Calculations on AlO8RhTa2 (space group Imm2, #44) with PBE (remark: doubtful: it includes the strain energy of another functional's geometry) yield an enthalpy of mixing ΔH_mix from the I41md end members RhTaO4 and AlTaO4 of 7.893 meV atom⁻¹.